First-principles data

Crystal & Symmetry & System & Functional & Mean nearest-neighbour (NN) spacing [Å] & Minimum first-shell distance around Hg [Å] & Longest Hg–X distance (X = first-shell neighbor) [Å] \\
\hline
orthorhombic RbHg$_2$ScTe$_4$ & I222, No. 23 & +0.75% shear strain between [010] and [100] & HSE06 & 2.837 & 2.656 & 2.659 \\